RhPoBr (C2/m)
functional: rVV10
ΔE<sub>f</sub>: -0.44 eV per atom

Ag7Au2Cu (Pm)
functional: PBEsol
ΔE<sub>f</sub>: 0.00 eV per atom

Sr<sub>2</sub>Ni<sub>4</sub>Mg<sub>3</sub>Zn<sub>3</sub> (Cmmm)
functional: HSE06
ΔE<sub>f</sub>: -0.12 eV per atom

BaSr3Pd (Pm-3m)
functional: MS-B86bl
remark: doubtful: it includes the strain energy of another functional's geometry
ΔE<sub>f</sub>: -0.23 eV per atom

Cs<sub>2</sub>MgBr<sub>4</sub> (I4/mmm)
functional: PET-MAD-S 1.6 (machine-learned potential)
ΔE<sub>f</sub>: -2.05 eV per atom

Na<sub>2</sub>SnI<sub>4</sub> (Cmmm)
functional: PET-OMat-S (machine-learned potential)
ΔE<sub>f</sub>: -1.08 eV per atom

VSe<sub>2</sub> (R3m)
functional: LDA
remark: doubtful: it includes the strain energy of another functional's geometry
ΔE<sub>f</sub>: -0.71 eV per atom

Ba<sub>3</sub>P<sub>2</sub>O<sub>2</sub>Se<sub>6</sub> (P-3m1)
functional: MACE-MPA-0 (machine-learned potential)
ΔE<sub>f</sub>: -1.54 eV per atom

BaIr2PdGa4 (R-3m)
functional: HSE06
remark: doubtful: it includes the strain energy of another functional's geometry
ΔE<sub>f</sub>: -0.61 eV per atom

BaPdAg<sub>2</sub>In<sub>4</sub> (R-3m)
functional: PET-MAD-S 1.6 (machine-learned potential)
ΔE<sub>f</sub>: -0.36 eV per atom

BaAgCuSeS (C2/m)
functional: MACE-MPA-0 (machine-learned potential)
ΔE<sub>f</sub>: -0.86 eV per atom

ordered Ta<sub>2</sub>Se<sub>1.5</sub>S<sub>1.5</sub> (Pm)
functional: BEEF-vdW
ΔE<sub>f</sub>: -0.83 eV per atom

MnS5F (P1), sheet, 1 layer
functional: rVV10
ΔE<sub>f</sub>: -0.49 eV per atom

Cd<sub>2</sub>GeAs<sub>4</sub> (Pnma)
functional: rMS-RPBEl
remark: doubtful: it includes the strain energy of another functional's geometry
ΔE<sub>f</sub>: -0.08 eV per atom

KV2Cl6 (P-31m)
functional: MS-PBEl
remark: doubtful: it includes the strain energy of another functional's geometry
ΔE<sub>f</sub>: -1.56 eV per atom

Mg<sub>4</sub>TeSeCl<sub>4</sub> (C2/m)
functional: MS-B86bl
remark: doubtful: it includes the strain energy of another functional's geometry
ΔE<sub>f</sub>: -1.44 eV per atom

TiPtS3O (Cm)
functional: r2SCAN
ΔE<sub>f</sub>: -0.98 eV per atom

YTi2Ir2 (I4/mmm)
functional: PBEsol
ΔE<sub>f</sub>: -0.78 eV per atom

Ca<sub>2</sub>BeN<sub>2</sub> (I4/mmm)
functional: r2SCAN+rVV10
remark: doubtful: it includes the strain energy of another functional's geometry
ΔE<sub>f</sub>: -1.22 eV per atom

TiMn<sub>2</sub>S<sub>6</sub> (C2/m)
functional: TM
remark: doubtful: it includes the strain energy of another functional's geometry
ΔE<sub>f</sub>: -0.93 eV per atom

CdCN<sub>2</sub> (R-3m)
functional: r2SCAN+D3(BJ)
ΔE<sub>f</sub>: -0.06 eV per atom

Ba<sub>3</sub>AlGaGeSi (Cc)
functional: PBEsol
ΔE<sub>f</sub>: -0.49 eV per atom

FeCo<sub>3</sub>Ga<sub>4</sub> (P4/mmm)
functional: PET-OMat-S (machine-learned potential)
ΔE<sub>f</sub>: -0.22 eV per atom

Ag4TiSiTe6 (Cm)
functional: SevenNet-0 (machine-learned potential)
ΔE<sub>f</sub>: -0.19 eV per atom